Calculated properties

crystal & space group & case & functional & remark & result \\
\hline
SnGaMg₂Sr₂ & No. 11 & - & HSE & - & computed band gap 0.0 eV \\
Ni₄Y₂Ge₃Si & No. 115 & neutral germanium-on-nickel antisite (site 1 of 3), 30-atom simulation cell & r²SCAN & - & average nearest-neighbor outward relaxation at the defect site 0.151 Å; maximum host-atom displacement 0.151 Å \\
Bi₅Ga₂Ba₅ & No. 12 & (110) surface, film thickness 9.0 Å & r²SCAN & - & surface energy σ 0.5 J m⁻² \\
Cu₂CoSc₃ & No. 65 & (010) surface, film thickness 20.2 Å & HSE & - & net magnetic moment μ 0.0 μB/atom \\
ZrTaMo2S8 & P-6m2 & - & HSE & - & D(E) averaged from about 0.4 eV below to about 0.4 eV above E_F 0.205 states/eV per atom \\
NiAs-type ScTe & P63/mmc & (11-20) surface, 14.1 Å film & GGA-PBEsol & - & surface energy σ 0.8 J m⁻² \\
TiAuAl2 & P4/mmm & neutral Au vacancy, 32-atom cell, from the pure elements & r²SCAN & - & E_form 2.7 eV \\
CdAs2 & I4122 & Ca substituting for Cd, 1 in 16 & GGA-PBEsol & - & substitution energy -1.6 eV \\
Cu₃SbTe₄ & No. 31 & tin at the antimony position, 1 in every 4 substituted & r²SCAN & - & substitution energy -0.8 eV \\
BiCs₂F₆ & No. 225 & (111) surface, film thickness 16.1 Å & HSE & - & work function 5.9 eV \\
La2ZnN2 & I4/mmm & C substituting for N, 1 in 10 & SOGGA & doubtful: the cells may differ in a second way, such as a distortion that only some of them made, so their differences needn't come from the stated change & D(E) averaged from about 0.4 eV below to about 0.4 eV above E_F 0.301 states/eV per atom \\
Al₂InScN₄ & No. 156 & carbon at the nitrogen position (site 1 of 8), 1 in every 32 substituted & MACE-MPA-0 (machine-learned potential) & - & substitution energy 2.9 eV \\